Calculated properties

- Mn at the Cu/rock-salt TaN coincidence interface (Cu(111) ∥ TaN(111), Ta-terminated), one solute atom per 0.72 nm², matched at 13:9 surface cells, rotated by 13.9°, TaN strained by -2.3% and -2.3%: RPBE (remark: not checked against measurements; an idealized interface, with no sites tried inside the TaN; the partner has distorted) segregation energy at the preferred site with respect to the substitutional position in bulk Cu (negative = exothermic) -0.11 eV
- interfacial Co in a coherent heterostructure of Cu(111) and two h-BN layers, substituting on the most compressed Cu site, one solute atom per 0.66 nm², matched at 1:1 surface cells, rotated by 0°, BN strained by 0.7% and 0.7%: r2SCAN+rVV10 (remark: not checked against measurements; an idealized interface, with no sites tried inside the BN) E_seg vs. substitutional solute in bulk Cu (E_seg < 0: segregation favored) 0.01 eV